{"compound": "Mg2HgZn2Se5", "space_group": "C2", "system": "temperature: 300, grain: 20", "method": "r²SCAN", "max. principal κL (300 K, BTE, r2SCAN) [W/(m·K)]": 2.77, "average LTC at 300 K excluding isotope scattering, from r2SCAN Boltzmann transport calculations [W/(m·K)]": 2.56, "4-phonon to total scattering rate ratio for heat-carrying modes (phonon BTE, r2SCAN, 300 K) [%]": 21.4, "phonon mean free path at which the normalized cumulative κL reaches 0.5 (BTE with r2SCAN, T = 300 K) [nm]": 111.1, "lattice thermal conductivity along the a axis at 300 K from the Boltzmann transport equation with r2SCAN [W/(m·K)]": 2.69, "phonon thermal conductivity along b at 300 K from r²SCAN Boltzmann transport calculations [W/(m·K)]": 2.29}
{"compound": "MgZnTeS", "space_group": "R3m", "method": "r2SCAN+rVV10", "max. principal κL (300 K, BTE, r2SCAN) [W/(m·K)]": 17.49}